cubic chromium manganese silicide (CrMn$_2$Si) [Fm-3m] by r²SCAN => density of states within about 0.4 eV of the Fermi level 0.659 states/eV per atom
ZrTiZn4 [F-43m], neutral Zn vacancy, 24-atom cell by v2-sregTM => density of states within about 0.4 eV of the Fermi level 0.654 states/eV per atom, spin polarisation near the Fermi level -4.35 %, largest spin moment on one atom 1.057 μB
hexagonal Ag$_2$In intermetallic [P-62m] by r²SCAN (remark: doubtful: the k-mesh, or the interpolation on it, may be too coarse) => density of states within about 0.4 eV of the Fermi level 0.285 states/eV per atom
Y2InP [R-3m], neutral Y-on-In antisite, 28-atom cell by DFT-LDA => density of states within about 0.4 eV of the Fermi level 0.652 states/eV per atom
trigonal MoTiCN [P-3m1], neutral Ti vacancy (next to 6 C), supercell of 32 atoms by OFR2 => density of states within about 0.4 eV of the Fermi level 0.352 states/eV per atom
tetragonal cobalt nickel silicide (Co$_2$Ni$_3$Si$_{10}$) [I4/mmm] by rVV10 => density of states within about 0.4 eV of the Fermi level 0.184 states/eV per atom
MgRuCoGe [F-43m], neutral Ge-on-Ru antisite, 32-atom cell by GGA-PBEsol => density of states within about 0.4 eV of the Fermi level 0.457 states/eV per atom
monoclinic Ba$_2$Ir$_2$BSn$_2$ [C2/m] by GGA-PBEsol => density of states within about 0.4 eV of the Fermi level 0.434 states/eV per atom
SnGe4Si [Pm], neutral Sn vacancy (next to 4 Ge), 24-atom cell by r²SCAN => density of states within about 0.4 eV of the Fermi level 0.156 states/eV per atom
trigonal calcium yttrium telluride (CaY$_2$Te$_3$) [P-3m1], neutral Te vacancy (next to 6 Y), supercell of 24 atoms by HSE => density of states within about 0.4 eV of the Fermi level 0.433 states/eV per atom
rhombohedral VZn$_3$Ga$_3$ intermetallic [R-3m] by r2SCAN+SOC => density of states within about 0.4 eV of the Fermi level 0.268 states/eV per atom
Ni2Cu7 [P-31m], neutral Cu vacancy (next to 10 Cu and 2 Ni), 27-atom cell by r2SCAN+rVV10 => density of states within about 0.4 eV of the Fermi level 0.568 states/eV per atom
orthorhombic hafnium tungsten silicide (HfWSi) [Pnma], Au incorporated on the Hf sublattice, site fraction 1/8 by vdW-DF3-opt1 => density of states within about 0.4 eV of the Fermi level 0.371 states/eV per atom
cubic Co$_7$Al intermetallic [Fm-3m] by GGA-PBEsol => density of states within about 0.4 eV of the Fermi level 1.370 states/eV per atom, spin polarisation near the Fermi level -47.69 %, largest spin moment on one atom 1.423 μB
tetragonal nickel indium telluride (Ni$_5$InTe) [P4/mmm], I incorporated on the Te sublattice, site fraction 1/4 by HSE => density of states within about 0.4 eV of the Fermi level 0.424 states/eV per atom
A15 AlV$_3$, Nb incorporated on the Al sublattice, x_Nb = 12.5% by GGA-PBEsol => density of states within about 0.4 eV of the Fermi level 1.355 states/eV per atom